RbBe2P3O10 [C2/c], at 600 K / r2SCAN meta-GGA / frequency at which the normalised accumulated lattice thermal conductivity reaches 50% 88 cm⁻¹ / frequency at which the normalised accumulated lattice thermal conductivity reaches 90% 481 cm⁻¹
hexagonal Sn2Ca6Ge [P-62m], at T = 300 K / r2SCAN meta-GGA / frequency at which the normalised accumulated lattice thermal conductivity reaches 50% 43 cm⁻¹ / frequency at which the normalised accumulated lattice thermal conductivity reaches 90% 116 cm⁻¹
orthorhombic Zn2SrO3 [Immm], at T = 300 K / r2SCAN meta-GGA / frequency at which the normalised accumulated lattice thermal conductivity reaches 50% 69 cm⁻¹ / frequency at which the normalised accumulated lattice thermal conductivity reaches 90% 251 cm⁻¹
orthorhombic CuFeO5P [Pnma], at T = 300 K / r2SCAN+U / frequency at which the normalised accumulated lattice thermal conductivity reaches 50% 68 cm⁻¹ / frequency at which the normalised accumulated lattice thermal conductivity reaches 90% 182 cm⁻¹